Crystal & Space group & Case & observed & Method & Remark & Result \\
\hline
LaNiO3 & R-3c & Br substituting for O, 1 in 24 & - & DFT-HSE06 & doubtful: the cells may differ in a second way, such as a distortion that only some of them made, so their differences needn't come from the stated change & average DOS within approximately ±0.4 eV of the Fermi level 0.050 states/eV per atom; highest spin moment of any atom 1.525 Bohr magnetons \\
orthorhombic Co₂Ge₂Ni & Pmma, #51 & - & - & HSEsol & - & average DOS within approximately ±0.4 eV of the Fermi level 0.350 states/eV per atom \\
hexagonal Co₂Nb & P6₃/mmc, #194 & - & Co2Nb (Fd-3m): formation enthalpy -13.7 kcal/mol (298 K) & DFT-r2SCAN & doubtful: it includes the strain energy of another functional's geometry & formation energy 0.0 eV per atom \\
tetragonal Sn₃Y₅ (101) surface & I4/mcm, #140 & t_film = 13.5 Å & - & MS-B86bl & doubtful: it includes the strain energy of another functional's geometry & surface formation energy 1.0 J m-2 \\